DFT results

1. Mo(110) with one threefold-site O atom per two top-layer Mo atoms (2×1 periodicity), surface Mo atom (bonded to 2 O and 10 Mo, and to C of the adsorbate; 1.1 Å below the adsorbate-free surface's top heavy atom) beside intact adsorbed HfCp2Me2, θ = 0.89 nm⁻²: r2SCAN ΔSCF on r2SCAN+rVV10 geometries (remark: its lab check passed, but had no case like this; at best metastable, as a reacted form is lower) Mo 3d5/2 core-level binding energy relative to E_F (calibrated against one experimental peak) 228.34 eV, Mo 3d5/2 binding energy shift relative to the substrate peak 0.45 eV, initial-state contribution to the substrate-referenced molybdenum 3d5/2 binding-energy shift 0.52 eV, ΔBE_final(Mo 3d5/2) vs. substrate peak -0.07 eV